Calculations on O8 Sr1 V3(100) in C2/m (d_slab = 8.6 Å) with DFT (PBEsol) yield a largest single-site spin moment (m_max) of 0.528 Bohr magnetons.
With mBEEF, we obtain for neutral Au on the Ni site in Au1 Ca2 N1 Ni1 in P4/mmm (relative to the pure elements, supercell of 30 atoms) (remark: doubtful: it includes the strain energy of another functional's geometry) an energy of formation of 0.8 eV.
With r2SCAN+rVV10, we obtain for Cu1 Ni1 Ti1 W1 in P4mm a D(E) averaged from about 0.4 eV below to about 0.4 eV above E_F of 0.762 states/eV per atom, a spin polarization P close to the Fermi level of 11.75 % and a largest single-site spin moment (m_max) of 0.638 Bohr magnetons.
Calculations on Au1 Rh2 Y4(10-11) in R-3m (d_slab = 12.4 Å) with r2SCAN+SOC yield a D(E) averaged from about 0.2 eV below to about 0.2 eV above E_F of 0.720 states/eV per atom.
With HSE12, we obtain for F6 Ga1 Nb1(001) in Fm-3m (d_slab = 13.4 Å) a calculated band gap of 4.1 eV.
With MS1, we obtain for Mg3ScZn8 in P3m1 a D(E) averaged from about 0.4 eV below to about 0.4 eV above E_F of 0.337 states/eV per atom.
With HSE12, we obtain for Ir1 Lu1 Sn1(10-10) in P-62m (d_slab = 6.4 Å) (remark: doubtful: it includes the strain energy of another functional's geometry) a γ_surf of 1.6 J/m^2.
Calculations on a Sc-for-Sr substitution in O8 Sr6 Ti1 in Fm-3m (1-in-12 replacement) with DFT (r2SCAN) yield a calculated largest eigenvalue gap in the neighborhood of the Fermi level of 2.987 eV and a calculated gap between the highest occupied and lowest unoccupied levels of 0.428 eV.